First-principles data

Q: What does revTPSS give for AuAgGa₄ [Pmn2₁, no. 31] (remark: doubtful: the average over energy may be far from the value at the Fermi level itself, and can even change the other way)?
A: The density of states within about 0.4 eV of the Fermi energy is 0.324 states/eV per atom.

Q: What does PBE+D3(BJ) give for indium monotelluride (InTe) [C2/m, no. 12] (-1.5% biaxial strain in the (001) plane)?
A: The total energy per atom referenced to zero strain is 2.459 meV/atom and the average in-plane stress (σ_xx + σ_yy)/2 (tensile > 0) is -0.852 GPa.

Q: What does PBE give for Ga₃AlB₂P₆ [Cm, no. 8]?
A: The ΔH_f is -0.28 eV atom⁻¹.

Q: What does MACE-MPA-0 (machine-learned potential) give for ordered Zr₀.₂₅Ti₀.₇₅Si [Pmm2, no. 25]?
A: The ΔH_f is -0.54 eV atom⁻¹.

Q: What does rVV10 give for W3MoSe8 [P-6m2]?
A: The V/N is 21.4 Å³/atom.

Task: estimate the PBEsol result for germanium dioxide (GeO₂) [P4₃2₁2, no. 96] (remark: without LO-TO splitting).
Answer: highest-frequency Γ mode without LO–TO splitting 908 cm^-1
In experiments on GeO2 (rutile, P42/mnm), the highest zone-centre phonon is 870 cm⁻¹ (B2g Raman).

Q: What does PBEsol+D3 give for zincblende gallium phosphide [F-43m, no. 216]?
A: The electron effective mass m* is 0.31 m_0.
In the lab, it shows an electron mass of 0.25 m_e (n-type, cyclotron mass, B along [100], pulsed-field cyclotron resonance).

Task: estimate the HSE06 result for CdC6 [P6/mmm] (remark: doubtful: the k-mesh, or the interpolation on it, may be too coarse).
Answer: calculated band gap 0.26 eV